When Al2PtRu in P4/mmm is calculated with GGA-PBEsol, the DOS within ~0.2 eV of EF is 0.168 states/eV per atom, the mean carrier speed at the Fermi energy is 7.754 10⁵ m/s, the G_VRH is 112.9 GPa, the VRH-averaged elastic modulus E is 288.8 GPa, the C11 is 368.2 GPa and the C12 is 131.7 GPa.
We ran HSEsol on C4MoNbTa2 in P4/mmm and found that its DOS within ~0.2 eV of EF is 0.303 states/eV per atom.